Simulation summary

bilayer with CaI$_{2}$ on top of HfSSe
functional: r²SCAN+rVV10 with HSE06 band edges
remark: this method failed a lab check: barrier for holes
barrier height for holes going from HfSSe to CaI$_{2}$: 0.881 eV

F-43m HoAuSn(110) on F-43m InP(110)
functional: r²SCAN+rVV10
work of interfacial separation: 1.52 J m-2
shortest distance across the interface: 2.57 Å
interfacial dipole energy: -0.502 eV